1. monoclinic Pb3Zn2Te5 (space group #12): PET-OMAD-S (machine-learned potential) energy of formation -0.26 eV per atom
2. rhombohedral Ta3Cr2 (space group #166): r2SCAN meta-GGA (remark: without LO-TO splitting) top optical phonon 265 cm⁻¹